Within r2SCAN on r2SCAN+rVV10 geometries, a surface Hf atom (bonded to 6 O, and to Cl of the adsorbate; 1.8 Å below the adsorbate-free surface's top heavy atom) beside intact adsorbed AlMe2Cl on hydroxyl-covered monoclinic HfO2(-111) with OH densities of 2.3 nm⁻² (terminal) and 2.3 nm⁻² (bridging) (surface coverage 0.76 nm⁻²) is found to have a Bader charge on Hf in the ground state of 2.65 e and a final-state Bader charge of Hf, including the core-hole charge of 2.78 e.